DFT results

With r2SCAN+rVV10, we obtain for the etch step *OH + *OH → *O + H2O(g) (H2O forming from OH and a neighbouring OH; once the site has reacted with 2 HF) on bare (110) surface of rutile SnO2 (cell area 1.29 nm²) (remark: not checked against measurements; a better way to the gas may need less; sensitive to the slab's thickness) an E_des of the gaseous product of 2.23 eV.